DFT results

A (100) film of Sr2NiO3Cl (about 8 Å thick, with Co for the outermost Ni) was studied in LDA, where its DOS within ~0.2 eV of EF equals 0.528 states/eV per atom, its near-EF spin polarization equals -31.68 % and its highest spin magnetic moment among all atomic sites equals 2.560 Bohr magnetons.

Within LDA, a (001)-oriented film of nickel bismuth selenide NiBiSe (ca. 9 Å thick, outermost bismuth exchanged for indium) is found to have a DOS within ~0.2 eV of EF of 0.558 states/eV per atom.

YAuAgIn in F-43m was studied in r2SCAN+rVV10, where its DOS within ~0.2 eV of EF equals 0.340 states/eV per atom and its mean carrier speed at the Fermi energy equals 7.846 10⁵ m/s.

Within r²SCAN, the (100) face of lanthanum silver silicide LaAg2Si2 in I4/mmm (8.5 Å slab) is found to have a DOS within ~0.2 eV of EF of 0.461 states/eV per atom.

Within r²SCAN, Ru2RhNi2Al5 intermetallic in P4mm is found to have a DOS within ~0.2 eV of EF of 0.422 states/eV per atom.

Within HISS, the (001) surface of Au3Ag2Zn2 in C2/m (6.3 Å film) (remark: doubtful) is found to have a DOS within ~0.2 eV of EF of 0.339 states/eV per atom.

Ti3Ir2NiGa3 intermetallic in P-62m was studied in PBEsol, where its DOS within ~0.2 eV of EF equals 0.384 states/eV per atom, its G_Hill equals 93.11 GPa, its Hill Young's modulus EH equals 240.1 GPa, its C11 equals 324.9 GPa, its C12 equals 143.3 GPa and its C13 equals 128.0 GPa.

Within BLYP, the (100) surface of TaPt2Ni in Pmmn (8.8 Å film) is found to have a DOS within ~0.2 eV of EF of 0.620 states/eV per atom.